Computed values

When Cs$_3$Sb$_2$I$_3$Br$_6$ (P3m1) is calculated with r2SCAN+rVV10, the magnetic moment per atom is 0.00 μB/atom.
We ran r2SCAN on ordered Mg$_{0.5}$Cd$_{0.5}$Te (R3m) and found that its formation energy is -0.81 eV/atom.
When RbFe$_2$F$_7$ (P-62m) is calculated with PBE with spin-orbit coupling in second variation, the magnetocrystalline anisotropy constant K (PBE) is 0.34 MJ/m³, the magnetocrystalline anisotropy energy per magnetic atom (PBE) is 0.481 meV and the GGA-PBE orbital moment μ$_L$ of the atom with the largest local moment is 0.029 μ_B.
When Ba2CaF6 (I4/mmm) is calculated with r2SCAN0, the calculated energy band gap is 9.57 eV.
When SrZrF$_6$ (strontium hexafluorozirconate) (Cmme) is calculated with r2SCAN, the V/N is 13.8 Å³ per atom.
We ran PBE on CrMoCl$_6$ (R3) and found that its calculated minimum direct energy gap is 1.05 eV.
When Rb$_2$Pt$_4$AgTl$_3$ (P-4m2) is calculated with r2SCAN, the shear modulus is 19 GPa and the modulus of elasticity is 52 GPa.
When Li$_6$Mn$_3$Sn$_5$O$_{16}$ (P2/m) is calculated with r2SCAN+U, the V/N is 11.3 Å³ per atom.
We ran PBEsol on Zr5Bi3O (P63/mcm) and found that its ρ$_{calc}$ is 10.02 g/cm³ and its Fermi-level density of states is 0.41 per eV per atom.
We ran DD-r2SCANH with spin-orbit coupling on LiTaO2 (P63/mmc) and found that its calculated energy band gap is 2.70 eV.
We ran r2SCAN on Ti$_3$Fe$_9$Ge$_4$ (Pm-3m) and found that its V/N is 12.3 Å³ per atom.
When V$_2$F$_5$ (C2) is calculated with r2SCAN+U+rVV10, the V/N is 11.9 Å³ per atom.